Simulation summary

r²SCAN gives Ba3Al6Si2O16 [P1, No. 1] a ΔE_f of -3.3 eV atom⁻¹.
r2SCAN+rVV10 gives HgCdS2 [P-4m2, No. 115] (temperature: 300) a lattice thermal conductivity along [001] at 300 K obtained by solving the BTE with r2SCAN force constants of 0.63 W/(m·K).
r2SCAN+rVV10 predicts that VO(OH) [R3m] has a ΔE_f of -2.1 eV atom⁻¹.
r²SCAN predicts that inverse perovskite Ba3GeO [Pnma, No. 62] has a density of 5.36 g/cm3, a signed distance to the hull of all other phases (positive above) of -29 meV atom⁻¹ and an atomisation energy per atom of 4.08 eV atom⁻¹.
PBEsol predicts that YPtSbO6 [P312, No. 149] has a compression modulus of 160 GPa.
r²SCAN gives Zn3Ru8Te19 [Pmn21, No. 31] a density of 7.93 g/cm3, a signed distance to the hull of all other phases (positive above) of 39 meV atom⁻¹ and an atomisation energy per atom of 3.66 eV atom⁻¹.
r²SCAN gives MgZn4InAlO8 [Pm, No. 6] a compression modulus of 160 GPa.
r²SCAN predicts that CuSbTe [Pnma] has a mean atomic volume of 28 Å³/atom.
Boltzmann equation in r2SCAN predicts that Mn2SnS4 [Cmmm, No. 65] has a proportion of κ_L due to wave-like phonon tunnelling at 300 K (Boltzmann equation, r2SCAN) of 8.80 % and a mean relative phonon linewidth at 300 K (BTE, r2SCAN) of 4.74 %.
In experiments on MnS (P63mc), the density is 3.248 g/cm³ (wurtzite). In experiments on MnS (NaCl type, Fm-3m), the cohesive energy is 182.6 kcal/mol. r2SCAN+rVV10 predicts that γ-MnS [P63mc] has a density of 3.43 g/cm3, a signed distance to the hull of all other phases (positive above) of -62 meV atom⁻¹ and an atomisation energy per atom of 4.37 eV atom⁻¹.
r²SCAN predicts that LuScTe2 [R-3m] has a hyperbolic window width ΔE of 0.00 eV, a C* value in CIELAB colour space of 31, a perceptual lightness L* of 57, a colour coordinate a* of 25, a colour coordinate b* of 17 and a lowest of the three principal plasma energies of 4.95 eV.
r2SCAN+rVV10 predicts that Cd2PI [Pna21, No. 33] has a density of 5.03 g/cm3, a signed distance to the hull of all other phases (positive above) of 5 meV atom⁻¹ and an atomisation energy per atom of 2.27 eV atom⁻¹.
HSE06 predicts that Cs2PbSi [P-42c, No. 112] has a theoretical lowest direct bandgap of 1.34 eV, a theoretical band gap including spin-orbit coupling of 1.19 eV, a density of 4.51 g/cm3 and a signed distance to the hull of all other phases (positive above) of 13 meV atom⁻¹.
Boltzmann equation in the hybrid HSE06 predicts that spinel MnCr2S4 [Fd-3m] has a coherence fraction κ_C/κ_L at 300 K (HSE06, BTE) of 1.70 % and an average phonon linewidth as a percentage of frequency at 300 K from a BTE calculation at the HSE06 level of 0.56 %.
r²SCAN predicts that the (101) facet of CdSiSb2 [I-42d, No. 122] has a surface energy σ of 0.5 J/m^2.
PBEsol+DMFT at 600 K with no U on the anions, paramagnetic, at long wavelengths predicts that Mn2PtO6 [P-31m, No. 162] (double counting: following, bands: pbesol, kelvin: 600, wavelength: 633) has a zero-frequency electronic refractive index n(0) within DMFT of 3.66.
Boltzmann equation in r2SCAN+U predicts that sodium cuprate(III) (NaCuO2) [Cmcm, No. 63] (temperature: 300) has an average lattice thermal conductivity at 300 K from the Boltzmann transport equation with r2SCAN+U of 13.03 W/(m·K), a lowest directional κ_L at 300 K (r²SCAN+U) of 4.12 W/(m·K), a lattice thermal conductivity anisotropy κ_max/κ_min at 300 K (r2SCAN+U) of 7.4, a mode-averaged phonon linewidth normalized by frequency at 300 K in r2SCAN with a Hubbard U correction of 1.9 % and a relative contribution of phonon coherences to the lattice thermal conductivity at 300 K (BTE, r2SCAN+U) of 3.95 %.
Boltzmann equation in r2SCAN predicts that Zn6GeO8 [P-42m, No. 111] (temperature: 300) has an avg. lattice thermal conductivity (LTC) at 300 K with the r2SCAN meta-GGA of 17.3 W/(m·K), a minimum principal component of κ_ph(300 K) from the BTE at the r²SCAN level of 15.90 W/(m·K), a max/min LTC anisotropy at 300 K (DFT-r2SCAN + BTE) of 1.13, a mean relative phonon linewidth at 300 K (BTE, r2SCAN) of 1.00 % and a proportion of κ_L due to wave-like phonon tunnelling at 300 K (Boltzmann equation, r2SCAN) of 1.27 %.
r²SCAN predicts that Ti4Zn2N [Fd-3m, No. 227] has a majority-minus-minority spin polarisation of the current of 0.00 %, an ω_p,min over all directions of 1.56 eV, a largest principal plasma frequency of 1.56 eV, a product of bulk resistivity and electron mean free path of 29.7 10⁻¹⁶ Ω m², a (ρλ)_min (best transport axis) of 29.7 10⁻¹⁶ Ω m² and a resistivity scaling figure of merit ρ_0 × λ (worst axis) of 29.7 10⁻¹⁶ Ω m².
r²SCAN predicts that GaAlO3 [Pna21, No. 33] has a compression modulus of 210 GPa.
r²SCAN predicts that Hf6Fe15Ga8 [Fm-3m] has a mean atomic volume of 14 Å³/atom.
r²SCAN gives the (110) surface of La2BeO4 [Pnma] a surface energy σ of 0.8 J/m^2.
r²SCAN gives the (110) surface of Sr2RhCd [Fm-3m] a surface energy σ of 0.3 J/m^2.
r2SCAN+rVV10 predicts that Pb3Bi2Te6 [P3112, No. 151] (remark: without LO-TO splitting) has a highest phonon wavenumber at q = 0 (without LO–TO splitting) of 129 1/cm.
r2SCAN+rVV10 gives Ca4SnTe5 [I4/mmm, No. 139] a net spin moment of 0.0 μB per atom.
HSE06 gives WMoTe4 [Pmma] a theoretical lowest direct bandgap of 1.33 eV.
r2SCAN+U gives CrIr2V3O12 [Imm2, No. 44] a maximum local magnetic moment of 2.40 μ_B, a magnetisation μ_0M of 0.00 T and an energy gain of the FM state over the most stable alternative spin configuration of -2 meV per magnetic atom.
r2SCAN+U gives BaSr3Mn4O12 [P-6m2, No. 187] a density of 5.64 g/cm3 and a signed distance to the hull of all other phases (positive above) of 15 meV atom⁻¹.
r2SCAN's bands fitted to HSE06's (with spin-orbit coupling) predicts that BaAu2SnS4 [I222, No. 23] has an E_g used (HSE06+SOC) of 1.46 eV.
Boltzmann equation in PET-OMat, on a structure that the potential relaxed and DFT didn't predicts that GeV2O6 [C2/m, No. 12] (temperature: 300) has a mean ratio of phonon linewidth to phonon frequency at 300 K from the Boltzmann equation with MLIP force constants of 1.69 %, a relative weight of the Wigner coherence term in κ_lat at 300 K (BTE with an ML interatomic potential) of 2.73 %, a 4-phonon scattering normalised by total scattering for heat-transporting modes at 300 K (phonon Boltzmann equation, MLFF) of 3.9 % and a phonon mean free path at 50% cumulative lattice thermal conductivity at 300 K (BTE, machine-learning potential) of 47.6 nm.
strained cells' stresses (r2SCAN+rVV10) gives CaPb4Se5 [R-3m] a longitudinal modulus C_L as entered in AMSET of 95 GPa.
r2SCAN+rVV10 predicts that PtSnS4 [P2/c] has a shear modulus of elasticity of 21 GPa and an elastic modulus (E) of 54 GPa.